Computed values

## TbCuGe (P63mc)
r²SCAN results
rigidity modulus: 51.0 GPa
E: 128 GPa
Poisson coefficient: 0.26
ρ: 8.56 g/cm3
bulk modulus: 75.0 GPa
universal elastic anisotropy index: 2.4